DFT results

rhombohedral LaInTe2 (space group No. 160) by LDA -> volume per atom 35.0 Å^3/atom
WRuCu2 (space group Amm2) by PET-OMat-S (machine-learned potential) -> volume per atom 13.5 Å^3/atom
tetragonal ScHfNi (space group No. 129), in the YHfNi lattice by HSE06 -> N(E) within ~0.2 eV of E_F 0.737 states/eV per atom
tetragonal BaCo2B2 (space group No. 139) by vdW-DF-cx -> E_form -0.31 eV/atom
orthorhombic GaAl2P2As (space group No. 44) by PBEsol (remark: without LO-TO splitting) -> ω_max(Γ) 429 cm-1
hexagonal Zr5Zn (space group No. 189), [1-100]–[11-20] shear strain: +0.75% by r2SCAN -> N(E) within ~0.2 eV of E_F 0.848 states/eV per atom, total energy per atom referenced to zero strain 0.182 meV per atom, shear stress 0.354 GPa
LaSeS (space group Cm) by r2SCAN -> ⟨d_NN⟩ for Se 2.589 Å, ⟨d_NN⟩ for S 2.544 Å
trigonal BaMgLi2V2O8 (space group No. 147) by HSE06 -> frequency of the lowest Γ-point optical mode (negative values denote imaginary frequencies) 97.43 cm-1
orthorhombic CsLuScF7 (space group No. 38) by SevenNet-0 (machine-learned potential) -> G_VRH 34.90 GPa, modulus of elasticity (Hill average) 90.04 GPa, maximum zone-centre phonon frequency ω_max of the modelled cell 486.8 cm-1, ΔE_mix vs. Cmmm CsSc2F7 and Cmmm CsLu2F7 1.923 meV per atom, isotropic Poisson ratio (VRH) 0.290, longitudinal sound speed in the polycrystalline material 4.876 km s⁻¹
CdZn5S6 (space group P-4m2) by r2SCAN (remark: without LO-TO splitting) -> ω_max(Γ) 334 cm-1
Zn2SSe (space group P3m1), +2.25% uniaxial strain along [0001] by r2SCAN -> total energy per atom referenced to zero strain 3.852 meV per atom, uniaxial normal stress (compression negative) 2.657 GPa
orthorhombic MnAu5 (space group No. 65) by PBEsol -> E_form -0.02 eV/atom
monoclinic NbRu2RhAl2 (space group No. 10) by r2SCAN -> N(E) within ~0.4 eV of E_F 0.214 states/eV per atom, maximum zone-centre phonon frequency ω_max of the modelled cell 338.4 cm-1
monoclinic ordered AuGaTe1.5Se0.5 (space group No. 5) by PBEsol -> θ_D^el 181.5 K
orthorhombic ordered KCl0.2I0.8 (space group No. 71) by MGGAC -> directional harmonic mean hole mass ⟨1/m_h*⟩⁻¹ 1.472 m_e
monoclinic KInS (space group No. 11), (001) plane strained biaxially by +3% by LDA -> theoretical minimum direct band gap 1.244 eV